Calculated properties

Compound, Space group, System, Theory, Remark, Result
wurtzite ZnSe, P63mc, "Fe substituting for Zn, 25% Fe", MGGAC, -, net spin magnetisation per cell 3.978 μB; maximum local spin moment 3.581 μB
GaNbO4 (110) surface, I41md, 9.3 Å thin film, HSEsol, -, "calculated direct gap Eg,dir 4.091 eV"
Br2OY2, -, "neutral yttrium-site vacancy (VY) (13-fold site) in a sheet, 20-atom supercell", AM05, doubtful, vacuum work function 4.02 eV
Co4CuNb, F-43m, "neutral copper-site vacancy (VCu), 24-atom supercell", PBEsol+DMFT, -, largest persistent d-electron local moment in the paramagnet 0.455 μB; instantaneous d-shell moment (maximum over sites) 1.762 μB